compound & space group & system & theory & remark & electron effective mass [m_e] \\
\hline
rutile GeO$_{2}$ & P4$_{2}$/mnm & biaxial ε$_{∥}$ = +2%, (100) plane & GGA-PBEsol & - & 0.21 \\
monoclinic ordered GeS$_{0.25}$Te$_{0.25}$Se$_{0.5}$ & Pm & biaxial ε$_{∥}$ = -1.5%, (001) plane & rVV10 & - & 0.26 \\
rhombohedral SrBaNBr & R3m & +2.4% uniaxial strain parallel to [0001] & GGA-PBEsol & - & 0.60 \\
monoclinic ordered Sc$_{0.5}$In$_{0.25}$Al$_{0.25}$N & P2/m & - & mBJ & - & 0.66 \\
hexagonal AlRbSiO$_{4}$ & P6$_{3}$ & +1.5% uniaxial strain parallel to [11$\bar{2}$0] & GGA-PBE & - & 0.46 \\
CsLaNb2O7 & P4/mmm & -2% uniaxial strain along [100] & RPBE & - & 0.51 \\
GaAlPSb & R3m & - & GGA-PBEsol & - & 0.29 \\
tetragonal Al$_{2}$ScBiO$_{6}$ & I$\bar{4}$2m & under an applied pressure of 4 GPa & GGA-PBEsol & - & 0.30 \\
Ge4S2SeTe & Pm & - & DFT-LDA & doubtful & 0.43 \\
orthorhombic Ta$_{2}$PbO$_{6}$ & Pnma & under uniaxial strain of +1.6% in the [001] direction, other dimensions fixed & GGA-PBEsol & - & 1.10 \\
rhombohedral ordered Mg$_{0.5}$Zn$_{0.5}$O & R$\bar{3}$m & under uniaxial strain of +2.4% in the [0001] direction, other dimensions fixed & DFT-LDA & - & 0.25 \\
rhombohedral AlBN$_{2}$ & R3m & - & WC & - & 0.42 \\
Ti5SiN8 & F-43m & +2% biaxial strain in the (001) plane & GGA-PBEsol & doubtful: the gap is so narrow that the bands may be inverted & 0.24 \\
Si2N2O & Cmc21 & +2% biaxial strain in the (100) plane & r2SCAN meta-GGA & - & 0.44 \\
Pb2BiTaO6 & Pmm2 & - & rev-vdW-DF2 & - & 0.54 \\
rhombohedral ordered Na$_{0.5}$Li$_{0.5}$TaO$_{3}$ & R3 & - & mBJ & doubtful & 1.08 \\
Y2ScInN4 & Cm & -2.25% uniaxial strain along [100], other dimensions held & DFT-LDA & - & 0.36 \\
Cd2ZnSe3 & I-4m2 & - & GGA-PBE & - & 0.06 \\
monoclinic CdPbSe$_{2}$ & Cm & at the lattice parameters of PbZnSe$_{2}$ & r2SCAN+rVV10 & - & 0.32 \\
trigonal AlSc$_{4}$BN$_{6}$ & P3m1 & at the lattice parameters of Ga$_{4}$AlBN$_{6}$ & GGA-PBEsol & doubtful & 1.54 \\
chalcopyrite ZnGeP$_{2}$ & - & - & GGA-PBEsol & - & 0.35 \\
cubic SnCaO$_{3}$ & Pm$\bar{3}$m & at the lattice parameters of SrSnO$_{3}$ & GGA-PBEsol & - & 0.20 \\
Ba2TiSnO6 & P4/mmm & -2.4% uniaxial strain along [001] & r2SCAN meta-GGA & - & 0.40 \\
hexagonal WS$_{2}$ & P6$_{3}$/mmc & +0.75% uniaxial strain parallel to [1$\bar{1}$00] & GLLB-SC & doubtful & 0.54 \\